{"compound": "tetragonal ordered Ta₀.₅Nb₀.₅Al₃", "space_group": "P4/nmm", "system": "2:2 superlattice", "method": "DFT-PBEsol", "Debye temperature (elastic) [K]": 572.3}
{"compound": "A15 W₃Si", "method": "DFT-r2SCAN", "ΔEf [eV/atom]": -0.05}
{"compound": "tetragonal RuSi₂", "space_group": "P4/mmm", "measured": "RuSi2 (phase not stated): formation enthalpy -16 kcal/mol (298 K)", "method": "DFT-PBEsol", "ΔEf [eV/atom]": -0.49}
{"compound": "monoclinic RbScSeS", "space_group": "Pc", "system": "2:2 superlattice", "method": "PET-OMAD-S (machine-learned potential)", "Hill shear modulus [GPa]": 26.42, "E_Hill [GPa]": 66.16, "Poisson's ratio (Hill)": 0.252, "speed of sound (longitudinal, polycrystalline) [km/s]": 4.470, "aggregate shear-wave velocity VS [km/s]": 2.573, "Debye temperature (elastic) [K]": 290.5}
{"compound": "Pb2Mg2Sn2Te3Se3", "space_group": "Pc", "system": "2 + 2 superlattice", "method": "DFT (LDA)", "remark": "doubtful: it includes the strain energy of another functional's geometry", "ΔEf [eV/atom]": -0.62}
{"compound": "FeB-type zirconium monogermanide", "method": "SevenNet-l3i5 (machine-learned potential)", "volume per atom [Å^3/atom]": 19.1}
{"compound": "tetragonal Ta₂WAl", "space_group": "P4/mmm", "method": "MS-B86bl", "N(E) within ~0.4 eV of EF [states/eV per atom]": 0.581}
{"compound": "monoclinic Fe₃CuBi₄Te₄", "space_group": "Pm", "method": "DFT-r2SCAN", "remark": "not the ground state", "volume per atom [Å^3/atom]": 31.4}
{"compound": "Ti2Co4IrPt", "space_group": "P4/mmm", "system": "1 + 1 superlattice", "method": "DFT-HSE06", "remark": "doubtful: it includes the strain energy of another functional's geometry", "ΔEf [eV/atom]": -0.21}
{"compound": "orthorhombic YCu₂Ni₂In", "space_group": "Imm2", "system": "1:1 superlattice", "method": "PET-OMat-S (machine-learned potential)", "ΔEf [eV/atom]": -0.32}
{"compound": "monoclinic MgMnMo₂O₈", "space_group": "P2", "system": "1:1 superlattice", "method": "LDA+U", "calculated band gap [eV]": 1.13}
{"compound": "hexagonal MnMoIr₆", "space_group": "P-6m2", "system": "1:1 superlattice", "method": "DFT-PBEsol", "ΔEf [eV/atom]": -0.24}